Computed values

formula & space group & theory & result \\
\hline
Rb3GeF7 & R-3m & DFT (r2SCAN) & nearest neighbours (Ge–F) 1.80 Å; nearest neighbours (Rb–F) 2.73 Å \\
orthorhombic C$_{10}$H$_{14}$N$_8$O$_5$ & Pmmn & r2SCAN+rVV10 & distance to the next valence band 0.00 eV \\
orthorhombic Mo$_{13}$W$_3$ & Amm2 & DFT (r2SCAN) & reflectance (450 nm) 60 %; reflectance (550 nm) 58 %; reflectance (633 nm) 59 %; reflectance (650 nm) 59 % \\
CsCl-type RbI & Pm-3m & r2SCAN+SOC & valence spin splitting 0.00 meV; valence spin splitting coefficient α 0.00 eV Å; conduction spin splitting 0.00 meV; conduction spin splitting coefficient α 0.00 eV Å \\